When SiH₃CH₃* → SiH₂CH₃* + H* on Si-terminated tetragonal MoSi₂(112) with 16.9 preadsorbed Si atoms/nm² (slab area 1.24 × 10⁻¹⁴ cm² per cell) is calculated with harmonic transition-state theory on RPBE//rev-vdW-DF2 (remark: the layer has a lower arrangement that the search missed; the surface itself rearranges; counts from the reactant's rearranged layer), the log10 of the reaction probability per incident gas molecule at 300 °C is -8.9.
When gaseous CrCpF⁻ (sextet, anion of: (cyclopentadienyl)fluorochromium) is calculated with ωB97X-D3(BJ), the minimum Cr–C distance between central atom and ligand is 2.387 Å, the longest center-to-ligand Cr–C distance is 2.727 Å, the d(Cr–F) is 1.920 Å and the θ(Cp-Cr-F) is 144 °.
We ran DD-RSH-CAM on In-site Na (NaIn) in ZnInGaO₄ (zinc indium gallium oxide) (No. 160) (remark: the host's gap may be too wide) and found that its (0/1-) CTL above the VBM is 2.07 eV and its (0/1-) CTL below the CBM is 2.42 eV.
When Zn-site Cr (CrZn) in B4 ZnO (q = +1, S = 3/2, without phonon–carrier scattering, orientational average) is calculated with PBEsol (partly with r2SCAN force constants) + T-matrix and Boltzmann transport (remark: the same calculation in r2SCAN missed its lab check on dopants that give free carriers; the defect's scattering is probably a little low; leaves out scattering by the defect's spin or reorientation; the force constants are rough; sensitive to a small gap between the defect's levels), the critical defect density nc for a 10% loss of lattice thermal conductivity (LTC) at room temperature is 1.3e+19 cm⁻³ and the critical defect density nc for a 50% loss of lattice thermal conductivity (LTC) at room temperature is 1.9e+20 cm⁻³.
When SiH(CH₃)₂* → SiHCH₃* + CH₃* on Pt(111) is calculated with r2SCAN+rVV10//rev-vdW-DF2 (remark: the same calculation in rev-vdW-DF2 missed its lab check; an earlier saddle may be higher; a reactant or product has no intact minimum; further bonds break past the saddle; the top lies below the separated reactants or products), the forward activation barrier from the adsorbed reactant is -0.06 eV.
We ran r2SCAN+rVV10 on r2SCAN geometries on one impact of a neutral 25 eV Ar atom on initially bare W(110) after adding 7.1 Cl per nm² (normal-incidence trajectory, lateral offset 1.48 Å from Cl (1.9 Å above top) and 0.57 Å from W (at top), T = 0 K, evaluated when the force on the projectile is greatest) (remark: not checked against measurements; one trajectory, not a mean) and found that its potential energy referenced to the undisturbed surface and a distant projectile is 11.93 eV.
When one Cl atom on free-standing monolayer h-BN with a Stone–Wales defect (relaxed defect has out-of-plane asymmetry, one face labeled upper, at the transition state for passing through it) is calculated with r2SCAN+rVV10 (remark: bonds of the sheet break open; new bonds form within the sheet; the guest pulls one of the sheet's atoms from its place; the atom heals the defect), the elevation above the sheet's mid-plane is 0.02 Å, the q_Bader(Cl) is -0.79 e, the m_Cl within the PAW augmentation sphere is 0.00 Bohr magnetons, the minimum Cl(guest)–B(sheet) distance is 1.75 Å, the maximum atomic displacement Δr_max within the membrane is 3.32 Å and the deformation energy E_def of the sheet is 4.85 eV.
When substitutional Mo at the Σ5(210)[001] symmetric tilt grain boundary in fcc Cu (coverage of 1 Mo per 0.14 nm² of grain boundary, strained in tension perpendicular to the boundary at 0 K without Poisson contraction, 30-site bicrystal supercell with a smallest lateral dimension of 3.6 Å and boundaries separated by 12 Å) is calculated with r²SCAN, the ½(σxx + σyy) at peak σzz, z along the loading normal, tension positive is 14.8 GPa and the tangential stress on the boundary plane at the peak normal stress is 0.0 GPa.
We ran r²SCAN on an O atom (bonded to 1 In and 3 Zn; 3.43 Å from the defect) at interstitial H (charge -1; as a hydroxyl; nearest metals Zn at 2.5 Å, Zn at 2.7 Å, In at 2.8 Å, Zn at 2.8 Å and In at 3.1 Å) in amorphous In-Zn oxide (In:Zn = 1:2) (remark: such values missed their lab check; a learned potential made the glass; it may ionize in a larger cell; metals trap two of the electrons, and in HSE06 such forms are almost never as stable as charge +1; includes a lasting rearrangement of the glass) and found that its ¹⁷O C_Q is -1.21 MHz and its η (EFG) is 0.46.
When the reaction Al-N + CH3OH → Al-OCH3 + H-N of one molecule with one Al-N bond in amorphous phase of AlN (before exposure to the molecule, at a single typical 1.87 Å bond, target Al 4-fold coordinated by N, leaving N 3-fold by Al at 110° and 114° to the bond) is calculated with r2SCAN+rVV10 (remark: a learned potential made the glass), the partial charge of the attacked aluminum from Bader analysis is 2.41 e and the net Bader charge on the departing N is -2.34 e.
When MoOCl₄* → MoCl₄* + O* on Mo(110) precovered with 14.3 Zn/nm² (slab area 1.12 × 10⁻¹⁴ cm² per cell) is calculated with RPBE//rev-vdW-DF2 (remark: only an estimate, as no saddle converged), the forward activation barrier from the adsorbed reactant is 1.75 eV and the transition-state energy relative to the gas-phase reactant is 0.75 eV.
We ran r2SCAN molecular dynamics on one impact of a neutral 50 eV Ar atom on clean (100) surface of Si₀.₅Ge₀.₅ with a p(2×2) arrangement of buckled dimers (normally incident, offset 0.1 Å from the centre of the widest interatomic gap at the top, straight-line path 0.51 Å from one Ge 2.9 Å below the top and 1.52 Å from a second Ge 4.3 Å below the top, Ts = 0 K, depth positive into the host from its highest atom, negative above) (remark: one trajectory, not a mean) and found that its potential energy change at 0.8 fs is -0.03 eV, its potential energy change at 5 fs is 0.02 eV, its potential energy change at 9.2 fs is 0.31 eV, its potential energy change at 13.4 fs is 1.41 eV, its potential energy change at 17.7 fs is 4.62 eV and its potential energy change at 22.2 fs is 11.69 eV.
We ran RPBE//rev-vdW-DF2 on hydrogen adatom on the Rh(211) surface precovered with 1.7 hfac per nm² (1.78 nm² cell, hfac: hexafluoroacetylacetonate) (remark: the same calculation in rev-vdW-DF2 missed its lab check on clean surfaces; the layer has a lower arrangement that the search missed; the search may have missed a lower arrangement of the layer; the clean surface's cell may differ in width) and found that its adsorption energy relative to that on the clean surface (positive = destabilized) is 0.01 eV.
When the reaction Co(CO)₃(NO)* → Co(CO)₃* + NO* on the Al/Co termination of CoAl(110) precovered by CH₃ at 4.4 per nm² (slab area 0.91 × 10⁻¹⁴ cm² per cell) is calculated with harmonic transition-state theory on rev-vdW-DF2 (remark: this method missed its lab check on clean surfaces' barriers; the layer rearranges into a higher form than its reference, and a lower one may exist; the barrier may be too high, as the path starts above the reactants' lowest state; the saddle has no imaginary mode on a rigid slab; may be too fast, as any rise to the separated fragments isn't counted), the log10 of the forward rate coefficient in s⁻¹ at 200 °C is 5.9, the log10 of the forward rate coefficient in s⁻¹ at 300 °C is 7.1 and the log10 of the forward rate coefficient in s⁻¹ at 400 °C is 8.0.
We ran HISS + one-dimensional multiphonon theory with HSE06 coupling on a Fe–In defect pair (FeGa–InGa) in alpha-GaN (overall spin moment 5 μB when the defect charge is 0, 4 μB when it is -1, metastable arrangement when it is -1) (remark: such values missed their lab check badly, and real capture can be far faster) and found that its direct nonradiative multiphonon electron capture cross section at room temperature, initial charge state 0 is 1.2e-18 cm².
We ran r2SCAN+rVV10 on Fe adatom on free-standing 1H-MoSe₂ monolayer with a MoSe_6 vacancy, one Mo removed with all six nearest Se (remark: not checked against measurements; the empty opening is metastable; assumes that the spin changes freely; leaving the opening costs more; a lower state that displaces an atom of the sheet isn't counted) and found that its out-of-plane migration barrier through the layer, starting at the deepest site is 0.48 eV.
When a P–Ti defect pair (PC–TiSi) in 4H-SiC (4H polytype, charge 0, spin 1/2, on the quasi-cubic site of C and the quasi-cubic site of Si, about Cs symmetry, nucleus: C with 4 Si at 1.87 to 1.89 Å, 4.04 Å from the atom with the most spin, mean of 2 alike) is calculated with HSE06 (remark: not fully relaxed), the smallest-magnitude principal value of the ¹³C hyperfine tensor is 13.7 MHz, the principal ¹³C hyperfine coupling constant of intermediate magnitude is 13.9 MHz, the principal ¹³C hyperfine coupling constant of largest magnitude is 16.7 MHz and the core polarisation term of the ¹³C isotropic HFCC is -0.58 MHz.
We ran r2SCAN+rVV10 on rutile TiO2 with 1 Sr for Ti and 2 Ta for Ti in 16 formula units (lowest arrangement found, stress-free, space group P1) (remark: not checked against measurements; the rutile cell can't hold a distortion that may lower it) and found that its effective coordination number of Ti is 5.6, its largest titanium shift from the ideal position is 0.18 Å, its mean bond distance around Ta is 1.980 Å, its minimum Ta bond distance d_min is 1.903 Å, its effective coordination number of Ta is 5.9 and its largest tantalum shift from the ideal position is 0.09 Å.
When I-substituted 2H-MoS₂ (P63/mmc, 2.08% of S replaced, N_I = 7.7×10²⁰ cm⁻³) (non-SOC calculation, bulk layered phase, ordered array of charge-neutral dopants, undoped lattice constants from r2SCAN+rVV10) is calculated with HSE06 on r2SCAN+rVV10 geometries (remark: not checked against measurements), the theoretical Eg (undoped host) is 1.489 eV.
When dissociative electron attachment to gas-phase HfF₄(C₂H₄) producing HfF₄⁻ and C₂H₄ is calculated with CCSD(T)//ωB97X-D3(BJ) (remark: not checked against measurements), the minimum energy thermochemically required for the reaction at 0 K is -0.08 eV.
We ran r²SCAN on an H interstitial defect near the Al₂SiO₅–GaN(0001) interface (3.3 Å from interface 2 into the amorphous Al₂SiO₅ layer, N-polar GaN(0001̄) in contact with a-Al₂SiO₅, +1 charge state bonded to 1 O, -1 charge state bonded to 2 Al) (remark: one site in one model; a metastable level in HSE06; includes a wider rearrangement of the stack; not converged with the cell's size; the same calculation in HSE06 missed its lab check) and found that its (0/-1) charge transition level above the VBM of GaN is 0.35 eV.
When Fe on Al's site in AlSb (F-43m) (neutral, 5 unpaired electrons, 1e20 defects/cm³) is calculated with PBEsol (partly with r2SCAN force constants) + T-matrix and Boltzmann transport (remark: the same calculation in r2SCAN missed its lab check; leaves out scattering by the defect's spin or reorientation), the average rate of phonon scattering by defects at 0.5 THz is 0.068 ns⁻¹, the average rate of phonon scattering by defects at 1 THz is 1.5 ns⁻¹, the average rate of phonon scattering by defects at 1.5 THz is 19 ns⁻¹, the average rate of phonon scattering by defects at 2 THz is 35 ns⁻¹ and the average rate of phonon scattering by defects at 3 THz is 14 ns⁻¹.
We ran transition-state theory on RPBE//r2SCAN+rVV10 on the reaction N-SiH(NMe2)2* + NH2 → N-SiH(NH2)(NMe2)* + NMe2 (ligand's substitution by a radical; following N-H* + SiH(NMe2)3 → N-SiH(NMe2)2* + HNMe2; the grafted Si is bonded to one NH of the surface) on β-Si₃N₄(0001) surface with 6.0 NH₂/nm² and 6.0 NH/nm² (slab model with a 1.50 nm² lateral cell) (remark: not checked against measurements; a barrierless path may exist) and found that its log10 of the gas-surface reaction rate in s⁻¹ per free site at a reactant gas pressure of 1 Torr and 100 °C is -4.2, its log10 of the gas-surface reaction rate in s⁻¹ per free site at a reactant gas pressure of 1 Torr and 200 °C is -2.9, its log10 of the gas-surface reaction rate in s⁻¹ per free site at a reactant gas pressure of 1 Torr and 300 °C is -2.1 and its log10 of the gas-surface reaction rate in s⁻¹ per free site at a reactant gas pressure of 1 Torr and 400 °C is -1.4.
When an Al–F defect pair (AlHf–FO) in polar orthorhombic HfO₂ (No. 29) (charge -1, spin 1/2, on the O site with 3 Hf at a mean 2.10 Å, about C1 symmetry, nucleus: Hf with 7 O at 2.06 to 2.27 Å, 3.46 Å from the atom with the most spin) is calculated with HSE06 (remark: this charge is never the stable one; the electron may be partly the host's own), the net spin within the atom's Voronoi cell is 0.060 electrons, the p contribution to the site's PAW-sphere spin magnetisation is 0.001 electrons and the d contribution to the site's PAW-sphere spin magnetisation is 0.048 electrons.
When Ga-site Ce (CeGa) in monoclinic Ga₂O₃ (q = +1 defects on Ga(oct) sites at 1E20/cm³, excl. free-carrier scattering) is calculated with r2SCAN + T-matrix and Boltzmann transport (remark: this method missed its lab check on dopants that give free carriers), the mean phonon-defect scattering rate τ⁻¹ at 1.5 THz from the mass perturbation VM alone is 0.56 ns⁻¹, the mean phonon-defect scattering rate τ⁻¹ at 2 THz from the mass perturbation VM alone is 2.6 ns⁻¹, the mean phonon-defect scattering rate τ⁻¹ at 3 THz from the mass perturbation VM alone is 29 ns⁻¹, the mean phonon-defect scattering rate τ⁻¹ at 4 THz from the mass perturbation VM alone is 40 ns⁻¹ and the mean phonon-defect scattering rate τ⁻¹ at 6 THz from the mass perturbation VM alone is 20 ns⁻¹.
We ran transition-state theory with Eckart tunneling on PW6B95-D3(BJ)//ωB97X-D3(BJ) on the gas-phase protolysis Sn(CH3)4 + CH3SH → Sn(CH3S)(CH3)3 + CH4 (remark: the same calculation in ωB97M-V missed its lab check on rates) and found that its log10 k at 100 °C (high-pressure limit, k in cm³ molecule⁻¹ s⁻¹) is -35.1, its log10 k at 200 °C (high-pressure limit, k in cm³ molecule⁻¹ s⁻¹) is -30.7, its log10 k at 300 °C (high-pressure limit, k in cm³ molecule⁻¹ s⁻¹) is -27.7 and its log10 k at 400 °C (high-pressure limit, k in cm³ molecule⁻¹ s⁻¹) is -25.6.
We ran binary-encounter-Bethe (BEB) theory on G0W0 levels//ωB97X-D3(BJ) on gaseous Ga(OH)(Me-amd)2 (name: bis(N,N'-dimethylacetamidinato)(hydroxo)gallium) (remark: not checked against measurements) and found that its total EI cross section (50 eV) is 34.6 Å², its total EI cross section (70 eV) is 36.9 Å², its total EI cross section (100 eV) is 36.2 Å², its total EI cross section (200 eV) is 29.3 Å², its total EI cross section (500 eV) is 17.7 Å² and its total EI cross section (1000 eV) is 10.9 Å².
When a Zn atom (bonded to 4 O; 2.46 Å from the defect) at an O vacancy holding two H (charge +2; as one H on metal and a hydroxyl; the missing O was bonded to 3 In and 1 Zn; nearest metals In at 2.1 Å, In at 2.3 Å, Zn at 2.3 Å, In at 2.6 Å and Ga at 3.3 Å) in amorphous oxide with a metal composition of In:Ga:Zn = 4:1:1 is calculated with r²SCAN (remark: such values missed their lab check; a learned potential made the glass; the sign means little, as η is near 1), the ⁶⁷Zn NMR quadrupolar coupling parameter C_Q is -19.2 MHz and the η (EFG) is 1.
We ran ωB97M-V on a saddle from the learned potential OrbMol-v2 on the gas-phase abstraction SiHCl3 + Br → SiCl3 + HBr (remark: not checked against measurements; DFT didn't confirm this saddle) and found that its E_elec(TS) − E_elec(separated reactants) on the doublet surface is 20.1 kJ mol⁻¹.
We ran rev-vdW-DF2 on solid Cu3(C5HF6N2)3 (C5HF6N2 has SMILES FC(F)(F)c1cc(C(F)(F)F)[n-]n1) (molecular crystal, sp. gr. P1̄, Z(primitive) = 2) (remark: this method missed its lab check on differences between like compounds; melting and decomposition are ignored; this method overstates metal-organics' vapor pressures, on average over tenfold; a very soft mode may overstate the entropy and pressure; this functional's sublimation energies depend on the pseudopotentials) and found that its log10 VP (Pa, 125 °C) is 0.4, its log10 VP (Pa, 175 °C) is 2.5 and its log10 VP (Pa, 225 °C) is 4.2.
When a Ga atom (bonded to 4 O; 3.59 Å from the defect) at interstitial H (charge -1; as a hydroxyl; nearest metals Ga at 2.3 Å, Zn at 2.5 Å, Zn at 3.0 Å, In at 3.2 Å and Zn at 3.4 Å) in amorphous oxide with a metal composition of In:Ga:Zn = 1:3:2 is calculated with HSE06 on r2SCAN geometries (remark: such values missed their lab check; a learned potential made the glass; metals trap two of the electrons, and in HSE06 such forms are almost never as stable as charge +1), the nuclear quadrupole coupling constant C_Q of ⁷¹Ga is -17.9 MHz.
When an Al–N defect pair (AlLa–NO) in hexagonal La₂O₃ (-1 charge state, on the oxygen site with 4 lanthanum neighbors between 2.37 and 2.45 Å) is calculated with r²SCAN, the net atomic charge from Bader analysis for one O atom 2.2 Å from the center of the defect is -1.48 e, the average partial charge from Bader analysis of 2 oxygen atoms 2.4 Å away from the defect center is -1.52 e, the net atomic charge from Bader analysis for one La atom 2.7 Å from the center of the defect is 2.02 e, the average partial charge from Bader analysis of 2 lanthanum atoms 3.1 Å away from the defect center is 2.04 e, the average partial charge from Bader analysis of 2 oxygen atoms 3.4 Å away from the defect center is -1.41 e and the net atomic charge from Bader analysis for one O atom 3.5 Å from the center of the defect is -1.36 e.